According to rev-vdW-DF2, the bond-breaking step that turns adsorbed C₂H₅ into adsorbed C₂H₄ plus hydrogen adatom on Al/Co-terminated CoAl(110) (remark: not checked against measurements) has a reaction energy at infinite separation of the adsorbed species of -0.72 eV.